First-principles data

- cubic ordered ZnSe0.75S0.25 (space group No. 215): Stillinger-Weber (force field) energy of mixing from ZnS and ZnSe in the F-43m structure 5.828 meV/atom
- cubic ordered ZnSe0.25S0.75 (space group No. 215): MS2 (remark: doubtful: it includes the strain energy of another functional's geometry) energy of mixing from ZnS and ZnSe in the F-43m structure 6.933 meV/atom
- tetragonal ordered ZnSe0.5S0.5 (space group No. 115): HSEsol (remark: doubtful: it includes the strain energy of another functional's geometry) energy of mixing from ZnS and ZnSe in the F-43m structure 10.00 meV/atom